SCAN run on WNa₂Br₆ (space group Fm-3m) (remark: doubtful: it includes the strain energy of another functional's geometry) finished: formation energy from the elements = -1.00 eV per atom
MACE-MPA-0 (machine-learned potential) run on PdPt₂TeSe₅ (space group Cm) (remark: doubtful: it relaxed to a cell whose proportions differ from the given one's by over 8%) finished: formation energy from the elements = -0.37 eV per atom